When a shorted capacitor of polar (Pca21) Hf0.5Zr0.5O2 (111) between Rh(111) electrodes (6 cation planes thick, ordered alloy, fcc Rh strained to fit the film, abrupt single-domain model, polarization counted from cubic fluorite, polarized from bottom to top, with one O vacancy just under cation plane 3 from the bottom (by its place in the cubic fluorite), on a site that is fourfold in the bulk, one per 45 Å², neutral cell) is calculated with r2SCAN+rVV10 (remark: not checked against measurements), the nearest Zr-to-vacancy distance (relaxed) is 2.25 Å, the nearest O-to-vacancy distance (relaxed) is 2.40 Å and the nearest Hf-to-vacancy distance (relaxed) is 2.14 Å. We ran r2SCAN+rVV10 on a ferroelectric Pca2_1 Hf₀.₅Zr₀.₅O₂(001) film sandwiched between Ta-terminated TaN(111) electrodes under short-circuit conditions (8 cation planes thick, ordered alloy, rock-salt TaN strained to fit the film, abrupt single-domain model, polarization counted from cubic fluorite, polarized from bottom to top, with one O moved from the film's outermost layer into the electrode at the bottom interface, one per 79 Å², neutral cell) (remark: not checked against measurements; an electrode reconstructed; the defect is spread over several sites) and found that its nearest Zr-to-vacancy distance (relaxed) is 2.59 Å, its nearest Ta-to-vacancy distance (relaxed) is 2.14 Å, its nearest O-to-vacancy distance (relaxed) is 2.51 Å, its nearest N-to-vacancy distance (relaxed) is 2.72 Å, its nearest Hf-to-vacancy distance (relaxed) is 2.32 Å and its distance from the moved O to the nearest Ta (after relaxation) is 2.27 Å. When a ferroelectric Pca2_1 Hf₀.₅Zr₀.₅O₂(001) film sandwiched between Ti-terminated TiN(111) electrodes under short-circuit conditions (8 cation planes thick, ordered alloy, rock-salt TiN strained to fit the film, abrupt single-domain model, polarization counted from cubic fluorite, polarized from bottom to top, with one O vacancy between cation planes 4 and 5 from the bottom, on a site that is fourfold in the bulk, one per 79 Å², neutral cell) is calculated with r2SCAN+rVV10 (remark: not checked against measurements; the film became distorted at an interface), the nearest Zr-to-vacancy distance (relaxed) is 2.11 Å, the nearest O-to-vacancy distance (relaxed) is 2.40 Å and the nearest Hf-to-vacancy distance (relaxed) is 2.24 Å.